{"compound": "C5H4ClNO3S", "space_group": "P21/c", "method": "r2SCAN+rVV10", "energy spacing of the two uppermost valence bands [eV]": 0.00}
{"compound": "HgNa2K2As2", "space_group": "R-3m, No. 166", "method": "r2SCAN+rVV10", "energy spacing of the two uppermost valence bands [eV]": 0.00}
{"compound": "ordered Sr0.25Ca0.75S", "space_group": "Cmmm, No. 65", "method": "r²SCAN", "energy spacing of the two uppermost valence bands [eV]": 0.00}
{"compound": "magnesium gallium selenide (MgGa2Se4)", "space_group": "I-42m, No. 121", "method": "r2SCAN+rVV10", "energy spacing of the two uppermost valence bands [eV]": 0.00}
{"compound": "PaBa2Sb3", "space_group": "C2/m, No. 12", "method": "r2SCAN+rVV10", "energy spacing of the two uppermost valence bands [eV]": 0.00}
{"compound": "C24H20Cl2O2", "space_group": "P-1, No. 2", "method": "r2SCAN+rVV10", "energy spacing of the two uppermost valence bands [eV]": 0.12}
{"compound": "HfIn2TeO8", "space_group": "Cmmm, No. 65", "method": "r²SCAN", "energy spacing of the two uppermost valence bands [eV]": 0.06}
{"compound": "hafnium oxide (HfO2)", "space_group": "Pmn21, No. 31", "method": "r²SCAN", "energy spacing of the two uppermost valence bands [eV]": 0.00}
{"compound": "Rb3Tl(SeO4)2", "space_group": "P-3m1", "method": "r²SCAN", "energy spacing of the two uppermost valence bands [eV]": 0.41}
{"compound": "TlRbO2", "space_group": "R-3m, No. 166", "method": "r²SCAN", "energy spacing of the two uppermost valence bands [eV]": 0.00}
{"compound": "Na3Br2Cl", "space_group": "Immm", "method": "r2SCAN+rVV10", "energy spacing of the two uppermost valence bands [eV]": 0.06}
{"compound": "Ca3Sr2Sb4", "space_group": "P21/c, No. 14", "method": "r2SCAN+rVV10", "energy spacing of the two uppermost valence bands [eV]": 0.00}